When the (001) surface of La6Zn2O6Te2Se3 (space group Imm2) (another cut) is calculated with r²SCAN (remark: may be polar), the surface energy is 1.6 J/m².

When the (311) surface of Ti2WRu5B2 (space group P4/mbm) is calculated with r²SCAN, the surface energy is 3.0 J/m².

When orthorhombic La-4310 (171) (space group Cmce, orthorhombic) is calculated with r²SCAN, the surface energy is 1.2 J/m².

We ran r²SCAN on a (211) slab of orthorhombic sulfur(IV) oxide (SO2) (space group Aea2, orthorhombic) and found that its surface energy is 0.1 J/m².

When tetragonal ordered Mg0.75Zn0.25Te (001) (space group I-42m, tetragonal) is calculated with r²SCAN, the surface energy is 0.5 J/m².

We ran r²SCAN on the (301) surface of Hf6N (space group Pmma) and found that its surface energy is 2.2 J/m².

When C40 niobium disilicide (11-22) is calculated with r²SCAN, the surface energy is 2.2 J/m².

When the (101) surface of MgZnGaS3Cl (space group Pc) is calculated with r²SCAN, the surface energy is 0.4 J/m².

When tetragonal Re2Ga3 (001) (space group I4/mmm, tetragonal) is calculated with r²SCAN+rVV10, the surface energy is 1.3 J/m².

We ran r²SCAN on orthorhombic BaHfTi3N5 (010) (space group Cmcm, orthorhombic) and found that its surface energy is 0.5 J/m².

We ran r²SCAN on monoclinic cadmium dihydroxide (11-1) and found that its surface energy is 0.6 J/m².

We ran r²SCAN on cubic WFeGe (111) (space group F-43m, cubic) (spin polarization neglected) (remark: may be polar) and found that its surface energy is 2.7 J/m².

When the (01-11) surface of Au5Bi2Sb4 (space group P-3m1) is calculated with LDA, the surface energy is 0.6 J/m².

We ran r²SCAN+rVV10 on trigonal C8H (0001) (space group P-3m1, trigonal) and found that its surface energy is 0.2 J/m².

When the (211) surface of MgNi2Ge (space group Pnma) (no spin) is calculated with r²SCAN, the surface energy is 1.4 J/m².

We ran r²SCAN on monoclinic Sr2AuO3 (11-2) (space group C2/m, monoclinic) and found that its surface energy is 0.5 J/m².

We ran r²SCAN on the (120) surface of GaAlN2 (space group Pmc21) and found that its surface energy is 2.2 J/m².

We ran r²SCAN on monoclinic PbTi3O7 (11-2) (space group C2/c, monoclinic) and found that its surface energy is 0.8 J/m².

When cubic Si3As2H6 (100) (space group I213, cubic) is calculated with r²SCAN (remark: perhaps lowered by a distortion), the surface energy is 0.3 J/m².

When a (111) slab of vacancy-ordered double perovskite cesium hexaiodotellurate(IV) is calculated with r²SCAN, the surface energy is 0.1 J/m².

When orthorhombic AgPSe (011) (space group Pnma, orthorhombic) is calculated with r²SCAN, the surface energy is 0.3 J/m².

When orthorhombic CdInCl3 (103) (space group Pnma, orthorhombic) is calculated with r²SCAN+rVV10, the surface energy is 0.2 J/m².

We ran r²SCAN on monoclinic Pd7PtIn2Al2 (10-1) (space group Pm, monoclinic) and found that its surface energy is 1.4 J/m².

We ran r²SCAN+rVV10 on the (210) surface of Ru2ZrGe (space group Fm-3m) and found that its surface energy is 2.7 J/m².

When CsCl-type YIr (211) is calculated with r²SCAN, the surface energy is 1.7 J/m².

When the (112) surface of Ru4Zn2SnGe (space group P4/mmm) is calculated with r²SCAN+rVV10, the surface energy is 2.0 J/m².

When C40 vanadium disilicide (21-31) is calculated with r²SCAN, the surface energy is 2.2 J/m².

When triclinic La5Sc3O12 (-121) (space group P-1, triclinic) is calculated with r²SCAN, the surface energy is 0.9 J/m².

We ran r²SCAN+rVV10 on trigonal Li12Ni9Al26Si (01-11) (space group P-3m1, trigonal) (spin polarization neglected) and found that its surface energy is 1.2 J/m².

We ran r²SCAN on the (10-1) surface of TiTaVIr3Ge2Bi (space group Cm) (remark: may be polar) and found that its surface energy is 1.9 J/m².

We ran r²SCAN on a (01-15) slab of tuite (tricalcium orthophosphate) and found that its surface energy is 0.8 J/m².

When L12 Cu3Al (100) (space group Pm-3m, cubic) is calculated with r²SCAN, the surface energy is 1.8 J/m².